With GGA-PBEsol, we obtain for monoclinic In2Ca3Ge4 (C2/m) an energy of formation of -0.5 eV per atom.
With EAM (force field), we obtain for tetragonal AlAg2Ti (P4/mmm) (remark: doubtful: it relaxed to a cell whose proportions differ from the given one's by over 8%) a shear modulus (Hill average) of 27.26 GPa, a Young's modulus (Hill average) of 75.11 GPa, an elastic constant C11 of 167.7 GPa, an elastic constant C12 of 66.27 GPa, an elastic constant C13 of 88.70 GPa and an elastic constant C33 of 110.2 GPa.
Calculations on cubic ReRb2Cl6 (Fm-3m) with evGW@r2SCAN yield a median energy of the optical transitions of 12.89 eV.
With PBEsol+DMFT, we obtain for Fe3ZnCd2 (P4/mmm) a computed band gap of 0.0 eV.
Calculations on orthorhombic BiF3 (Cmcm) with GW (G0W0 from r2SCAN) yield a computed band gap of 7.2 eV.
With GGA-PBEsol, we obtain for trigonal LuCaLiF6 (P3) (uniaxial strain ε = +0.8% along [1-100]) (remark: doubtful: the differences between the cells may be largely numerical noise or rounding) a mean electron mass of 0.55 electron masses.
Calculations on cubic AlCoNbLi (F-43m) (uniaxial strain ε = -2.4% along [110]) with HSE yield a volume of 13 Å³ per atom.
With rVV10, we obtain for monoclinic C7H7NO2Se4 (P21/c) (with the lattice vectors of C7H7NO2S4) a hole mass (harmonic mean over directions) of 2.340 m_e.
With GAM, we obtain for LaY2Co4Ga2 (C2/m) (+1.5% uniaxial strain along [001]) a density of states within about 0.2 eV of the Fermi level of 1.053 states/eV per atom, a spin polarisation near the Fermi level of -37.71 % and a largest spin moment on one atom of 1.370 μB.
Calculations on cubic Pt7Ta (Fm-3m) with MS-B86bl yield a volume of 15 Å³ per atom.
With r2SCAN-L, we obtain for orthorhombic Ir5Si3 (Cmmm) a density of states within about 0.2 eV of the Fermi level of 0.285 states/eV per atom.
Calculations on tetragonal ordered Mg0.25Cd0.25Zn0.5Se (I-42m) with GGA-PBEsol yield an elastic constant C13 of 48.76 GPa, an elastic constant C33 of 77.18 GPa, an elastic constant C44 of 27.67 GPa, a Poisson's ratio (Hill average) of 0.340, a longitudinal speed of sound in a polycrystal of 4.137 km/s and a transverse speed of sound in a polycrystal of 2.037 km/s.